Relaxed structures from a DFT study of these cases:
- Fe on Ga's site with added H near the interface of Si3N4 on the polar faces of GaN
- Fe on Ga's site near the interface of Si3N4 on the polar faces of GaN

They can include metastable forms and reference structures, such as a clean host or a free molecule. Learned potentials proposed many of the starting structures, and made any amorphous part.

A periodic cell (FeGa74H22N146Si50, charge -1, net moment 3 μB), relaxed in HSE06:
293
Lattice="11.4786 0 0 -0.4415 11.4701 0 -0.2932 -0.2245 23.9293" pbc="T T T"
H 7.235 10.311 0.007
N 10.163 1.23 0.432
N 0.03 6.627 0.527
N 9.184 4.402 0.67
N 1.688 0.429 0.837
N 6.994 1.963 0.797
N 3.84 2.712 0.83
N 0.765 3.563 0.822
N 6.132 4.978 0.754
N 2.168 8.856 0.821
N 10.538 9.634 0.774
N 4.305 11.087 0.767
N 3.059 5.772 0.86
N 8.304 7.355 0.912
N 5.261 8.075 0.882
N 7.416 10.404 0.994
Ga 8.737 2.497 1.249
Ga 10.134 7.839 1.341
Ga 9.231 10.969 1.31
Ga 6.53 0.271 1.447
Ga 3.375 0.898 1.449
Ga 0.407 1.677 1.352
Ga 5.693 3.169 1.406
Ga 10.951 4.869 1.404
Ga 7.846 5.558 1.446
Ga 4.752 6.259 1.412
Ga 1.786 7.027 1.352
Ga 0.841 10.181 1.384
Ga 2.584 4.083 1.461
Ga 6.995 8.614 1.542
Ga 3.916 9.336 1.487
N 0.356 1.738 3.321
N 8.795 2.502 3.258
N 10.966 4.822 3.317
N 1.697 7.087 3.329
N 10.105 7.839 3.296
N 0.814 10.12 3.349
N 9.218 10.936 3.282
N 6.53 0.194 3.392
N 3.476 0.944 3.394
N 5.653 3.255 3.361
N 2.57 3.999 3.398
N 7.872 5.54 3.359
N 4.815 6.314 3.376
N 6.996 8.612 3.44
N 3.909 9.363 3.401
Ga 1.681 0.447 3.983
Ga 10.092 1.234 3.984
Ga 7.012 1.991 3.96
Ga 3.9 2.729 4.027
Ga 0.803 3.503 3.994
Ga 9.211 4.264 3.976
Ga 6.101 5.025 4.016
Ga 3.024 5.804 3.979
Ga -0.045 6.59 3.991
Ga 8.339 7.329 3.992
Ga 2.121 8.858 4.015
Ga 10.529 9.644 3.973
Ga 7.453 10.423 3.999
Ga 5.228 8.083 4.056
Ga 4.343 11.154 4.059
N 1.688 0.457 5.943
N 10.095 1.226 5.934
N 7.008 1.98 5.927
N 0.812 3.501 5.943
N 9.214 4.272 5.922
N 3.023 5.802 5.939
N -0.049 6.557 5.919
N 8.315 7.33 5.915
N 10.524 9.634 5.922
N 7.446 10.408 5.938
N 3.901 2.738 5.972
N 6.109 5.025 5.951
N 5.223 8.094 5.986
N 2.132 8.868 5.952
N 4.341 11.155 5.998
Ga 10.091 7.831 6.536
Ga 6.562 0.198 6.608
Ga 3.441 0.96 6.626
Ga 0.379 1.722 6.623
Ga 8.767 2.487 6.587
Ga 5.673 3.237 6.59
Ga 2.576 4.021 6.597
Ga 10.983 4.78 6.587
Ga 7.879 5.547 6.56
Ga 4.784 6.298 6.598
Ga 1.709 7.086 6.589
Ga 7.005 8.624 6.574
Ga 3.887 9.366 6.622
Ga 0.813 10.149 6.63
Ga 9.207 10.914 6.613
N 10.054 7.682 8.428
N 8.759 2.506 8.535
N 5.665 3.231 8.538
N 11.004 4.754 8.533
N 7.854 5.539 8.491
N 4.789 6.29 8.543
N 1.719 7.093 8.529
N 6.998 8.631 8.516
N 9.173 10.957 8.533
N 6.543 0.188 8.567
N 3.452 0.977 8.577
N 0.394 1.72 8.593
N 2.581 4.025 8.553
N 3.893 9.351 8.56
N 0.871 10.171 8.564
Fe 10.492 9.457 9.017
Ga 9.206 4.303 9.117
Ga -0.049 6.573 9.128
Ga 8.317 7.33 9.112
Ga 5.24 8.088 9.137
Ga 10.085 1.206 9.185
Ga 6.999 1.974 9.178
Ga 3.898 2.754 9.206
Ga 0.838 3.499 9.234
Ga 6.12 5.009 9.153
Ga 3.011 5.811 9.195
Ga 2.103 8.882 9.233
Ga 7.481 10.403 9.199
Ga 4.317 11.14 9.171
Ga 1.702 0.421 9.274
N 9.204 4.355 11.047
N 8.335 7.383 11.028
N 10.071 1.269 11.132
N 6.148 4.995 11.105
N 3.012 5.826 11.146
N -0.039 6.636 11.05
N 5.256 8.06 11.078
N 4.29 11.103 11.117
N 6.997 1.973 11.154
N 3.906 2.784 11.166
N 0.837 3.541 11.23
N 2.137 8.872 11.208
N 7.458 10.418 11.186
N 1.746 0.458 11.27
Ga 10.966 4.886 11.644
Ga 10.131 8.037 11.56
Ga 6.485 0.167 11.717
Ga 8.778 2.586 11.687
Ga 7.884 5.639 11.712
Ga 4.808 6.263 11.7
Ga 7.016 8.601 11.701
Ga 3.94 9.286 11.742
Ga 3.518 0.995 11.838
Ga 0.363 1.727 11.841
Ga 5.677 3.236 11.765
Ga 1.673 7.08 11.814
Ga 2.604 4.075 11.912
Ga 9.1 11.103 11.972
Ga 1.023 10.189 12.126
N 10.588 9.931 12.259
H 10.473 9.598 13.222
H 3.818 1.162 13.447
H 0.216 1.562 13.389
N 6.101 0.028 13.555
N 8.931 2.951 13.552
N 10.805 5.173 13.585
N 8.065 5.75 13.637
N 5.015 6.094 13.601
N 9.985 7.738 13.575
N 6.991 8.265 13.592
N 1.399 7.154 13.745
N 2.945 4.278 13.8
N 4.079 8.662 13.751
N 5.569 3.146 13.863
N 8.986 0.055 13.994
H -0.015 4.504 13.998
N 1.678 9.844 14.033
H 6.537 3.393 14.091
Si 9.155 4.568 14.072
Si 8.409 7.392 14.124
H 4.279 9.598 14.128
Si -0.225 6.819 14.239
Si 5.508 7.598 14.19
Si 4.551 4.647 14.352
H 0.458 2.653 14.465
Si 2.412 8.329 14.499
H 9.291 11.027 14.517
Si 5.556 1.352 14.565
Si 8.802 1.75 14.744
Si 6.93 11.223 14.65
N 0.563 3.385 15.172
N 7.212 1.411 15.311
Si 2.18 3.909 15.271
Si 0.938 10.602 15.292
N 1.524 0.811 15.525
N 9.212 4.319 15.741
N 10.699 10.635 15.679
N 3.375 2.74 15.847
N 8.478 7.863 15.84
N 4.644 0.459 15.912
N 10.093 1.839 15.922
N 5.704 7.643 15.906
N 6.579 10.181 15.93
N -0.388 6.78 16.004
N 4.701 4.832 16.088
Si 10.62 3.458 16.173
N 2.817 8.026 16.192
Si -0.102 0.802 16.276
Si 3.024 1.182 16.291
H 9.047 5.107 16.351
N 1.951 5.25 16.406
Si 7.046 8.591 16.422
Si 9.809 7.579 16.881
Si 4.394 7.923 16.907
N 1.304 10.034 16.931
Si 5.265 10.866 16.92
H 6.396 2.037 17.049
Si 4.536 3.342 16.983
Si 0.492 5.752 17.146
Si 3.446 5.395 17.202
Si -0.354 10.196 17.305
N 4.255 9.57 17.535
N 11.069 4.215 17.614
Si 2.525 9.151 17.609
N 5.685 2.35 17.718
H 6.814 6.048 17.835
N 2.588 1.362 17.933
N 10.306 8.909 17.932
N -0.147 0.313 18.001
N 9.403 6.433 18.082
N 4.076 6.692 18.106
N 7.091 8.767 18.143
N 6.848 0.119 18.173
N 3.502 4.005 18.204
H 2.035 0.624 18.337
N 0.607 6.746 18.584
H 8.75 2.143 18.661
Si 7.934 5.991 18.788
Si 2.677 2.734 18.94
Si 7.37 10.359 18.869
Si 10.065 3.89 19.047
Si 5.907 1.276 19.146
N 9.652 2.208 19.121
N 8.358 4.427 19.334
N 2.121 8.835 19.341
Si 10.366 0.683 19.417
Si 10.571 6.513 19.366
N 8.979 10.67 19.494
Si 10.11 9.294 19.63
Si 6.506 8.123 19.707
Si 4.282 6.273 19.822
N 4.981 -0.067 19.947
Si 1.606 7.259 19.936
N 1.302 3.03 19.963
N 3.816 2.293 20.123
N 10.932 4.979 20.072
N 5.431 4.9 20.176
N 7.501 6.857 20.238
N 2.567 5.856 20.269
N 9.899 7.771 20.311
N 4.902 7.922 20.268
N 6.641 9.751 20.307
N 6.4 2.479 20.358
Si 7.112 4.046 20.431
N 2.143 0.314 20.501
Si 1.126 4.656 20.608
N -0.022 9.886 20.577
Si 1.724 10.058 20.572
Si 3.776 0.729 20.795
Si 4.9 3.36 20.755
Si 4.787 9.739 20.793
Si 1.135 1.598 21.047
N 10.995 0.931 21.132
H -0.379 10.701 21.09
N 0.697 7.357 21.544
Si 8.694 7.368 21.459
H 0.152 8.217 21.493
N 3.146 9.885 21.663
Si 7.266 10.089 21.904
N 8.374 0.276 22.142
N 7.366 4.299 22.166
N 0.773 4.826 22.314
N 8.201 8.738 22.308
N 4.521 3.628 22.41
N 9.544 6.021 22.35
N 5.536 10.148 22.39
H 7.574 0.814 22.491
N 4.078 0.935 22.468
Si 9.811 1.253 22.501
N 1.68 2.3 22.528
N 10.125 3.028 22.512
H 5.493 6.111 22.556
Si -0.169 6.229 22.637
Si 8.972 4.39 22.829
Si 5.788 4.715 22.936
Si 3.43 2.401 23.041
Si 0.382 3.348 23.034
Si 4.058 10.826 22.95
H 1.932 8.637 23.731
H 10.176 9.395 23.685
H 7.962 7.284 23.833
H 5 7.9 23.794

A periodic cell (FeGa74H22N146Si50, charge +2, net moment 4 μB), relaxed in HSE06:
293
Lattice="11.4786 0 0 -0.4415 11.4701 0 -0.2932 -0.2245 23.9293" pbc="T T T"
H 7.25 10.343 0.016
N 10.155 1.234 0.445
N 0.018 6.631 0.54
N 9.182 4.401 0.674
N 6.128 4.985 0.746
N 6.987 1.973 0.801
N 3.835 2.719 0.823
N 0.757 3.566 0.825
N 2.162 8.869 0.823
N 10.532 9.638 0.795
N 4.303 11.093 0.767
N 1.682 0.435 0.869
N 8.298 7.358 0.919
N 5.257 8.087 0.863
N 3.043 5.777 1.027
N 7.416 10.418 1.008
Ga 8.732 2.499 1.237
Ga 0.386 1.676 1.347
Ga 10.115 7.848 1.349
Ga 9.227 10.979 1.318
Ga 6.521 0.282 1.438
Ga 3.381 0.894 1.438
Ga 5.69 3.174 1.398
Ga 10.937 4.867 1.404
Ga 7.854 5.556 1.438
Ga 4.847 6.286 1.416
Ga 1.697 7.098 1.378
Ga 0.824 10.193 1.395
Ga 2.542 3.977 1.486
Ga 6.999 8.63 1.529
Ga 3.918 9.353 1.476
N 0.349 1.748 3.323
N 8.787 2.508 3.257
N 10.959 4.825 3.322
N 1.698 7.079 3.327
N 10.1 7.849 3.327
N 9.216 10.933 3.317
N 6.52 0.202 3.389
N 3.474 0.953 3.389
N 5.645 3.262 3.357
N 2.564 4.008 3.4
N 7.862 5.544 3.358
N 4.796 6.313 3.357
N 6.985 8.611 3.433
N 3.907 9.366 3.393
N 0.803 10.117 3.384
Ga 1.682 0.468 3.96
Ga 10.084 1.254 3.972
Ga 7.007 1.997 3.952
Ga 3.906 2.728 4.03
Ga 0.787 3.507 4.001
Ga 9.199 4.266 3.974
Ga 6.098 5.02 4.013
Ga 3.021 5.8 4.004
Ga -0.055 6.58 3.991
Ga 8.321 7.327 3.985
Ga 5.222 8.091 4.048
Ga 2.134 8.86 4.003
Ga 10.52 9.646 3.986
Ga 7.429 10.426 3.981
Ga 4.338 11.162 4.051
N 1.694 0.48 5.932
N 10.089 1.253 5.93
N 7.001 1.987 5.925
N 0.811 3.502 5.947
N 9.209 4.282 5.924
N 6.101 5.03 5.946
N 3.02 5.802 5.945
N -0.043 6.55 5.924
N 8.304 7.328 5.918
N 2.152 8.852 5.941
N 7.415 10.409 5.928
N 3.898 2.746 5.971
N 5.224 8.088 5.977
N 4.33 11.157 5.993
N 10.522 9.64 6.053
Ga 10.07 7.758 6.504
Ga 0.906 10.175 6.543
Ga 9.131 10.984 6.534
Ga 6.539 0.215 6.604
Ga 3.451 0.975 6.628
Ga 0.377 1.73 6.627
Ga 8.749 2.508 6.589
Ga 5.668 3.243 6.594
Ga 2.575 4.019 6.609
Ga 10.979 4.766 6.593
Ga 7.864 5.54 6.563
Ga 4.783 6.297 6.607
Ga 1.715 7.079 6.6
Ga 6.994 8.623 6.576
Ga 3.908 9.366 6.619
Fe 10.521 9.626 8.43
N 8.756 2.499 8.537
N 5.663 3.235 8.539
N 10.995 4.774 8.538
N 7.866 5.555 8.494
N 4.786 6.289 8.546
N 1.715 7.091 8.534
N 10.08 7.787 8.46
N 6.998 8.631 8.516
N 0.862 10.152 8.542
N 9.162 10.947 8.516
N 6.541 0.193 8.562
N 3.441 0.967 8.577
N 0.384 1.716 8.596
N 2.575 4.019 8.558
N 3.892 9.352 8.553
Ga 9.202 4.302 9.133
Ga -0.043 6.576 9.143
Ga 8.31 7.338 9.124
Ga 10.081 1.233 9.211
Ga 6.989 1.981 9.195
Ga 3.897 2.752 9.224
Ga 6.12 5.011 9.167
Ga 3.015 5.798 9.21
Ga 5.234 8.08 9.151
Ga 2.139 8.853 9.246
Ga 7.43 10.398 9.214
Ga 4.314 11.141 9.187
Ga 1.706 0.443 9.295
Ga 0.836 3.506 9.25
H 10.708 10.118 10.688
N 8.363 7.396 11.031
N 10.058 1.238 11.146
N 9.205 4.352 11.053
N 6.149 4.992 11.112
N -0.059 6.656 11.055
N 5.258 8.049 11.081
N 4.283 11.094 11.119
N 6.995 1.97 11.157
N 3.901 2.767 11.172
N 0.83 3.533 11.238
N 3.006 5.813 11.15
N 2.145 8.852 11.198
N 7.443 10.408 11.181
N 1.719 0.421 11.266
Ga 6.472 0.17 11.73
Ga 8.773 2.58 11.704
Ga 10.966 4.877 11.662
Ga 7.879 5.633 11.725
Ga 4.803 6.253 11.719
Ga 7.008 8.593 11.719
N 10.574 9.815 11.655
Ga 5.67 3.225 11.787
Ga 1.679 7.063 11.831
Ga 10.099 7.902 11.754
Ga 3.947 9.281 11.763
Ga 3.496 0.976 11.863
Ga 0.354 1.715 11.856
Ga 2.608 4.059 11.935
Ga 9.07 11.07 12.014
Ga 1.019 10.135 12.149
H 3.716 1.108 13.445
H 0.217 1.512 13.397
N 6.119 0.035 13.566
N 8.953 2.952 13.556
N 10.812 5.196 13.592
N 8.093 5.77 13.634
N 5.024 6.093 13.609
N 10 7.8 13.643
N 6.994 8.27 13.601
N 1.403 7.147 13.748
N 2.955 4.281 13.808
N 4.073 8.672 13.751
N 5.582 3.134 13.878
N 9.03 0.011 13.98
H -0.004 4.529 14.014
N 1.622 9.828 14.013
H 6.551 3.391 14.096
Si 9.167 4.573 14.085
H 4.277 9.603 14.141
Si 8.407 7.407 14.165
Si 5.507 7.599 14.205
Si -0.211 6.832 14.281
Si 4.558 4.645 14.371
H 0.464 2.654 14.482
Si 2.407 8.328 14.507
H 9.329 10.989 14.536
Si 5.615 1.354 14.608
Si 8.841 1.742 14.746
Si 6.957 11.198 14.652
N 0.565 3.401 15.169
N 7.265 1.39 15.316
Si 2.187 3.912 15.283
Si 0.919 10.604 15.293
N 1.534 0.81 15.527
N 9.22 4.323 15.75
N 10.69 10.649 15.69
N 4.668 0.471 15.917
N 10.114 1.843 15.927
N 3.383 2.746 15.855
N 5.703 7.646 15.914
N 8.475 7.853 15.867
N 6.593 10.175 15.938
N -0.381 6.783 16.026
N 4.711 4.835 16.1
Si 10.63 3.466 16.187
N 2.818 8.036 16.189
Si -0.087 0.808 16.297
Si 3.035 1.186 16.293
H 9.04 5.103 16.367
N 1.958 5.255 16.413
Si 7.046 8.587 16.445
Si 9.813 7.579 16.907
Si 4.392 7.928 16.915
N 1.298 10.027 16.921
Si 5.278 10.866 16.93
Si 4.544 3.345 16.997
H 6.422 2.053 17.077
Si 3.452 5.397 17.212
Si 0.502 5.75 17.166
Si -0.357 10.196 17.313
N 4.256 9.577 17.536
N 11.079 4.216 17.63
Si 2.524 9.162 17.613
N 5.696 2.355 17.732
N 2.598 1.361 17.936
H 6.819 6.046 17.851
N 10.31 8.91 17.948
N -0.136 0.313 18.015
N 9.411 6.429 18.101
N 4.073 6.699 18.113
N 6.857 0.118 18.181
N 3.509 4.008 18.217
N 7.092 8.766 18.158
H 2.045 0.622 18.34
N 0.614 6.744 18.601
H 8.761 2.147 18.666
Si 7.94 5.991 18.804
Si 2.679 2.734 18.944
Si 7.378 10.358 18.882
N 9.659 2.209 19.135
Si 10.077 3.889 19.067
Si 5.917 1.272 19.156
N 2.123 8.843 19.345
Si 10.369 0.682 19.423
N 8.369 4.427 19.351
Si 10.576 6.513 19.383
N 8.985 10.669 19.508
Si 10.117 9.295 19.646
Si 6.51 8.122 19.718
Si 4.287 6.28 19.828
Si 1.615 7.266 19.942
N 4.989 -0.069 19.958
N 1.306 3.034 19.975
N 3.809 2.297 20.137
N 10.944 4.981 20.1
N 5.438 4.906 20.194
N 2.576 5.863 20.289
N 7.505 6.859 20.255
N 9.907 7.772 20.33
N 4.904 7.924 20.279
N 6.647 9.75 20.32
N 6.398 2.478 20.373
Si 7.115 4.042 20.432
N 2.148 0.316 20.507
Si 1.145 4.663 20.614
N -0.017 9.885 20.598
Si 1.726 10.061 20.579
Si 3.78 0.731 20.794
Si 4.898 3.365 20.754
Si 4.793 9.735 20.799
Si 1.139 1.597 21.047
N 10.999 0.933 21.142
H -0.374 10.698 21.112
Si 8.694 7.374 21.468
H 0.163 8.229 21.51
N 0.706 7.367 21.565
N 3.149 9.883 21.674
Si 7.271 10.086 21.913
N 8.376 0.275 22.151
N 7.368 4.298 22.174
N 0.804 4.839 22.346
N 8.205 8.736 22.337
N 4.507 3.645 22.417
N 9.546 6.022 22.366
N 5.541 10.142 22.406
H 7.568 0.826 22.457
N 4.083 0.937 22.473
Si 9.812 1.252 22.488
N 1.676 2.297 22.539
N 10.13 3.032 22.524
H 5.49 6.125 22.566
Si -0.174 6.236 22.623
Si 8.974 4.394 22.826
Si 5.795 4.721 22.912
Si 4.061 10.825 22.941
Si 3.427 2.399 23.023
Si 0.378 3.347 23.026
H 1.909 8.66 23.731
H 10.164 9.398 23.705
H 7.97 7.299 23.837
H 5.012 7.926 23.774

A periodic cell (FeGa74H22N146Si50, charge -2, net moment 2 μB), relaxed in HSE06:
293
Lattice="11.4786 0 0 -0.4415 11.4701 0 -0.2932 -0.2245 23.9293" pbc="T T T"
H 7.238 10.308 0.009
N 10.168 1.223 0.423
N 0.034 6.63 0.515
N 9.181 4.403 0.662
N 1.689 0.427 0.836
N 6.988 1.961 0.791
N 3.835 2.711 0.826
N 0.763 3.562 0.817
N 6.131 4.974 0.753
N 2.166 8.856 0.824
N 10.537 9.632 0.778
N 4.303 11.084 0.764
N 3.059 5.771 0.858
N 8.301 7.356 0.91
N 5.259 8.073 0.884
N 7.414 10.401 0.996
Ga 8.736 2.487 1.255
Ga 10.135 7.835 1.344
Ga 9.231 10.971 1.319
Ga 0.401 1.672 1.351
Ga 5.691 3.165 1.409
Ga 10.947 4.868 1.405
Ga 7.849 5.557 1.447
Ga 4.751 6.257 1.416
Ga 1.783 7.025 1.354
Ga 0.837 10.18 1.39
Ga 6.531 0.272 1.452
Ga 3.373 0.897 1.453
Ga 2.579 4.083 1.461
Ga 6.993 8.613 1.548
Ga 3.914 9.335 1.49
N 0.355 1.735 3.324
N 8.788 2.503 3.267
N 10.964 4.818 3.322
N 1.696 7.086 3.332
N 10.103 7.839 3.301
N 9.216 10.932 3.292
N 6.527 0.193 3.397
N 3.474 0.943 3.399
N 5.649 3.254 3.364
N 2.567 3.997 3.4
N 7.869 5.542 3.362
N 4.813 6.312 3.38
N 6.992 8.612 3.445
N 3.907 9.362 3.405
N 0.812 10.118 3.356
Ga 1.678 0.446 3.988
Ga 10.088 1.235 3.986
Ga 7.011 1.991 3.969
Ga 3.897 2.729 4.03
Ga 0.799 3.499 3.997
Ga 9.208 4.263 3.982
Ga 6.101 5.023 4.018
Ga 3.021 5.802 3.983
Ga -0.048 6.587 3.991
Ga 8.339 7.329 3.996
Ga 2.119 8.857 4.019
Ga 10.527 9.642 3.981
Ga 7.453 10.423 4.007
Ga 5.225 8.081 4.059
Ga 4.341 11.153 4.063
N 10.095 1.224 5.943
N 7.005 1.978 5.939
N 9.214 4.272 5.933
N 3.022 5.801 5.946
N -0.049 6.556 5.924
N 8.315 7.329 5.923
N 10.526 9.632 5.934
N 7.445 10.407 5.949
N 1.689 0.454 5.953
N 3.901 2.737 5.978
N 0.814 3.499 5.951
N 6.107 5.024 5.957
N 5.222 8.093 5.992
N 2.131 8.867 5.96
N 4.34 11.154 6.005
Ga 10.091 7.829 6.539
Ga 6.561 0.197 6.614
Ga 3.441 0.96 6.629
Ga 0.379 1.72 6.627
Ga 8.767 2.486 6.589
Ga 5.672 3.237 6.595
Ga 2.575 4.02 6.601
Ga 10.983 4.778 6.588
Ga 7.878 5.546 6.563
Ga 4.782 6.297 6.6
Ga 1.708 7.084 6.591
Ga 7.005 8.623 6.578
Ga 3.886 9.365 6.624
Ga 0.812 10.148 6.639
Ga 9.208 10.912 6.618
N 10.055 7.686 8.435
N 8.759 2.504 8.542
N 5.664 3.232 8.548
N 11.005 4.754 8.541
N 7.853 5.538 8.498
N 4.788 6.292 8.55
N 1.719 7.095 8.536
N 6.998 8.631 8.523
N 9.177 10.954 8.544
N 6.542 0.187 8.578
N 3.451 0.977 8.587
N 0.395 1.719 8.605
N 2.582 4.025 8.563
N 3.893 9.352 8.567
N 0.868 10.17 8.58
Fe 10.491 9.459 9.043
Ga 9.207 4.302 9.117
Ga -0.048 6.572 9.129
Ga 8.316 7.329 9.112
Ga 5.241 8.089 9.139
Ga 10.086 1.206 9.188
Ga 6.999 1.974 9.181
Ga 3.899 2.755 9.21
Ga 0.838 3.499 9.237
Ga 6.12 5.011 9.155
Ga 3.011 5.812 9.197
Ga 2.105 8.881 9.235
Ga 7.482 10.402 9.2
Ga 4.318 11.141 9.172
Ga 1.703 0.422 9.281
N 8.336 7.383 11.031
N 10.073 1.271 11.138
N 9.205 4.357 11.05
N 6.149 4.999 11.108
N -0.037 6.638 11.053
N 5.256 8.062 11.083
N 4.291 11.104 11.124
N 6.999 1.973 11.16
N 3.91 2.787 11.177
N 0.837 3.543 11.238
N 3.013 5.828 11.15
N 2.139 8.874 11.214
N 7.464 10.417 11.19
N 1.756 0.465 11.291
Ga 10.134 8.05 11.544
Ga 10.966 4.889 11.643
Ga 6.492 0.164 11.715
Ga 8.779 2.588 11.687
Ga 7.886 5.641 11.711
Ga 4.809 6.265 11.7
Ga 7.018 8.601 11.702
Ga 3.941 9.287 11.746
Ga 3.53 1 11.832
Ga 0.362 1.732 11.848
Ga 5.684 3.242 11.77
Ga 1.673 7.081 11.814
Ga 2.603 4.078 11.913
Ga 9.101 11.107 11.978
Ga 1.028 10.192 12.133
N 10.595 9.945 12.271
H 10.475 9.597 13.227
H 0.206 1.567 13.395
N 6.098 0.003 13.549
H 3.914 1.197 13.478
N 8.929 2.955 13.553
N 10.804 5.177 13.586
N 8.066 5.755 13.639
N 5.013 6.098 13.602
N 9.987 7.744 13.571
N 6.992 8.266 13.593
N 1.4 7.156 13.747
N 2.946 4.278 13.802
N 4.081 8.661 13.755
N 5.571 3.156 13.857
N 8.979 0.058 13.997
H -0.015 4.507 13.998
N 1.687 9.845 14.036
H 6.538 3.393 14.098
Si 9.154 4.57 14.071
Si 8.412 7.396 14.121
H 4.283 9.598 14.129
Si -0.226 6.823 14.235
Si 5.51 7.598 14.19
Si 4.554 4.647 14.348
Si 5.509 1.336 14.527
H 0.455 2.655 14.46
Si 2.416 8.328 14.5
H 9.286 11.03 14.516
Si 8.787 1.752 14.741
Si 6.921 11.227 14.65
N 0.562 3.384 15.171
N 7.191 1.413 15.292
Si 2.181 3.907 15.27
Si 0.941 10.601 15.289
N 1.523 0.811 15.517
N 9.209 4.32 15.741
N 10.701 10.632 15.671
N 3.375 2.735 15.843
N 8.48 7.866 15.838
N 4.633 0.444 15.909
N 10.087 1.838 15.915
N 5.706 7.642 15.907
N 6.577 10.181 15.929
N -0.388 6.781 16
N 4.702 4.829 16.084
Si 10.617 3.456 16.169
N 2.818 8.024 16.193
Si -0.107 0.801 16.264
Si 3.022 1.177 16.289
H 9.051 5.109 16.351
N 1.952 5.248 16.405
Si 7.047 8.593 16.42
Si 9.81 7.581 16.879
Si 4.395 7.921 16.907
N 1.306 10.036 16.928
Si 5.262 10.865 16.918
H 6.386 2.023 17.03
Si 4.538 3.338 16.975
Si 0.492 5.752 17.142
Si 3.449 5.393 17.199
Si -0.354 10.198 17.3
N 4.257 9.566 17.536
N 11.068 4.216 17.607
Si 2.526 9.151 17.607
N 5.685 2.343 17.706
H 6.818 6.049 17.828
N 2.583 1.362 17.928
N 10.309 8.911 17.927
N -0.149 0.315 17.986
N 9.405 6.434 18.078
N 4.079 6.689 18.103
N 7.093 8.768 18.14
N 6.847 0.119 18.168
N 3.506 4.001 18.197
H 2.03 0.625 18.336
N 0.608 6.746 18.576
H 8.742 2.147 18.652
Si 7.935 5.993 18.784
Si 2.68 2.733 18.936
Si 7.37 10.36 18.866
Si 10.064 3.892 19.041
Si 5.905 1.278 19.14
N 9.649 2.21 19.103
N 8.358 4.428 19.327
N 2.122 8.834 19.334
Si 10.368 0.688 19.405
Si 10.573 6.514 19.364
N 8.98 10.673 19.482
Si 10.109 9.296 19.625
Si 6.508 8.124 19.705
Si 4.284 6.272 19.82
N 4.982 -0.067 19.941
Si 1.607 7.257 19.93
N 1.306 3.032 19.954
N 3.822 2.289 20.113
N 10.934 4.979 20.063
N 5.43 4.899 20.167
N 7.501 6.857 20.233
N 6.402 2.48 20.349
N 2.57 5.855 20.261
N 9.897 7.774 20.305
N 4.903 7.921 20.263
N 6.642 9.752 20.302
Si 7.113 4.048 20.428
N 2.146 0.314 20.492
Si 1.126 4.654 20.605
N -0.021 9.888 20.568
Si 1.725 10.058 20.567
Si 3.778 0.727 20.792
Si 4.902 3.359 20.752
Si 4.788 9.741 20.79
Si 1.135 1.598 21.036
N 10.999 0.934 21.105
H -0.376 10.707 21.077
N 0.698 7.353 21.528
Si 8.695 7.367 21.458
H 0.155 8.213 21.483
N 3.147 9.886 21.655
Si 7.267 10.093 21.903
N 8.376 0.275 22.131
N 7.364 4.3 22.159
N 0.772 4.822 22.307
N 9.545 6.02 22.339
N 8.199 8.739 22.298
N 4.52 3.626 22.404
N 5.534 10.149 22.383
H 7.581 0.816 22.487
N 4.078 0.934 22.463
Si 9.825 1.241 22.503
N 1.68 2.3 22.517
N 10.125 3.025 22.501
H 5.49 6.103 22.55
Si -0.167 6.23 22.636
Si 8.972 4.387 22.826
Si 5.788 4.71 22.939
Si 3.427 2.399 23.039
Si 0.377 3.342 23.03
Si 4.057 10.826 22.951
H 1.929 8.638 23.734
H 10.18 9.4 23.688
H 7.958 7.285 23.831
H 4.999 7.898 23.796
